DFT results

Calculations on tetragonal Mn$_{3}$Fe$_{2}$Ni$_{5}$ [P4/mmm] (+1.5% (001) biaxial strain, out-of-plane dimension fixed) with DFT (PBE) yield a total magnetic moment per atom of 2.01 Bohr magnetons per atom.

Calculations on hexagonal In$_{2}$GaAlO$_{6}$ [P-6m2] (pressurized to 4 GPa) with DFT-LDA yield a volume strain ε$_{V}$ of -1.837 %.

Calculations on hexagonal WReS$_{2}$Se$_{2}$ [P-6m2] (+1.6% (11-20) biaxial strain, out-of-plane dimension fixed) with PBE+D3(BJ) yield a near-Fermi-level density of states (DOS, window half-width ≈ 0.2 eV) of 0.402 states/eV per atom, a strain energy of 3.821 meV atom⁻¹ and an average in-plane stress (tensile positive) of 2.196 GPa.

With DFT (PBE), we obtain for tetragonal NbNi$_{3}$ [I4/mmm] (using the VNi$_{3}$ cell parameters) a nearest-neighbor distance averaged over all atoms of 2.495 Å and an average Nb-site bond length (12 nearest neighbors) of 2.514 Å.